Calculations on a two-dimensional (2D) nanosheet of Ga2Mn2Se5 (2L, θ = 0°, Se aligned over a deeper Se atom) with r2SCAN+rVV10 yield a net moment of 1.11 μB/atom.
Calculations on GaAlZnV (Pmm2, no. 25) (SL with (m, n) = (4, 4)) with PET-OMAD-S (machine-learned potential) yield a volume of 14.0 Å³/atom.